melt-quenched amorphous InGaZnO₄ (quench rate 3 K/ps), Zn atom (neighbours O at 1.90, 1.93, 2.02 and 2.09 Å; nearest metal Zn at 2.88 Å; 2.78 Å from the defect) at interstitial H (charge 0; as H on metal; nearest metals Zn at 1.8 Å, Ga at 2.7 Å, Zn at 2.8 Å, Ga at 3.1 Å and Ga at 3.2 Å); HSE06 on r²SCAN geometries (remark: a learned potential made the glass; this form is never the stable one in HSE06); s-projected atomic spin population (PAW sphere) -0.001 electrons; p-projected spin density integrated over the atomic PAW sphere -0.001 electrons; local d spin magnetization in the PAW sphere 0.002 electrons